Formula & Symmetry & Case & Functional & Result \\
\hline
TiP-type hafnium phosphide & - & - & PBEsol & volume per atom 18 Å³/atom \\
Ta4Nb4MnFe & Cmmm & +2.4% uniaxial strain along [010] & r2SCAN & lowest Γ-point phonon frequency excluding acoustic modes (imaginary reported as negative) 79.36 1/cm \\
ScZrRuFe & F-43m & -2.25% biaxial strain in the (001) plane, other dimensions held & HSE06 & theoretical energy band gap 0.0 eV \\
orthorhombic SrCaCuGa & #38 & - & r2SCAN & ΔH$_f$ -0.3 eV/atom \\